Simulation summary

t-HfO2 (101) slab in vacuum (P42/nmc, 6 cation layers), indexed on a 3.6 × 3.6 × 5.2 Å cell, bare, doped with 1 Y for Hf and 1 interstitial H per 45 Å² cell, dopants in the second cation layer; LDA on r2SCAN+rVV10 geometries (remark: not checked against measurements; the doped film is only metastable); solution energy (taking up bixbyite Y2O3 and H2O and giving off monoclinic HfO2) -0.561 eV per Y; change in the vacuum level difference across the slab relative to the undoped slab (surface closer to the dopants minus surface farther away) 0.48 eV